Computed values

compound  space group  system  functional  remark  energy ħω_pl of the lowest plasma resonance (highest-conductivity or mean polarisation) [eV]
Sr₅Ge₂Bi  I4/mcm, no. 140  wavelength: 633, thickness: 10  PBEsol, for the best-conducting or the mean polarisation  above a zero of ε1 at 0.35 eV that is too damped to count  10.87
Ti₃CSe  Cmcm, no. 63  -  r2SCAN, for the best-conducting or the mean polarisation  above a zero of ε1 at 0.30 eV that is too damped to count  20.63
Ti₃NiAl₂N  Fd3̄m, no. 227  -  r2SCAN, for the best-conducting or the mean polarisation  above a zero of ε1 at 1.22 eV that is too damped to count  17.87
Sm₂MgGe₂  P4/mbm, no. 127  -  r2SCAN, for the best-conducting or the mean polarisation  above a zero of ε1 at 0.66 eV that is too damped to count  14.35
VNi₂P₃  Pnma, no. 62  -  r2SCAN, for the best-conducting or the mean polarisation  above a zero of ε1 at 0.59 eV that is too damped to count  21.37
Pm₄HgS₂  R3̄m, no. 166  -  r2SCAN+rVV10, for the best-conducting or the mean polarisation  above a zero of ε1 at 0.46 eV that is too damped to count  12.97
La4GeSbTe2  P2/m  wavelength: 633, thickness: 10  PBEsol, for the best-conducting or the mean polarisation  -  0.71
LiCa₃In  Cmcm, no. 63  -  r2SCAN, for the best-conducting or the mean polarisation  above a zero of ε1 at 0.38 eV that is too damped to count  9.58
CaF2-type NiSi₂  -  -  r2SCAN, for the best-conducting or the mean polarisation  above a zero of ε1 at 1.45 eV that is too damped to count  20.04
Mn5Ir  Cmmm  -  r2SCAN, for the best-conducting or the mean polarisation  above a zero of ε1 at 0.70 eV that is too damped to count  12.80
Cu5As  Cmmm  -  r2SCAN+rVV10, for the best-conducting or the mean polarisation  -  16.74
Sr₃Pd₂P₃  P6̄2m, no. 189  -  r2SCAN, for the best-conducting or the mean polarisation  -  1.87
MgAl₇  Fm3̄m, no. 225  wavelength: 555, thickness: 10  r2SCAN, for the best-conducting or the mean polarisation  -  15.61
Sr₇In₃N₂  Cmmm, no. 65  wavelength: 555, thickness: 200  PBEsol, for the best-conducting or the mean polarisation  above a zero of ε1 at 1.21 eV that is too damped to count  6.69
MnNi4Zn3  I4/mmm  -  r2SCAN, for the best-conducting or the mean polarisation  -  12.77
TaFeGe  Pnma, no. 62  -  r2SCAN, for the best-conducting or the mean polarisation  above a zero of ε1 at 0.45 eV that is too damped to count  20.66